Calculated properties

The (11-20) surface of KO3Br (R3m) (15.1 Å film) was studied in PBE, where its surface energy equals 0.11 J/m².

Cd2SSe(11-20) surface (P3m1) (film 4.2 angstroms in thickness) was studied in MACE-MPA-0 (machine-learned potential), where its surface energy equals 0.21 J/m².

Within LDA, Sn2CGe(11-20) surface (R3m) (film 5.9 angstroms in thickness) is found to have a surface energy of 0.54 J/m².

Within PBE, the (010) surface of HfZrO4 (P21/m) (5.4 Å film) is found to have a surface energy of 1.58 J/m².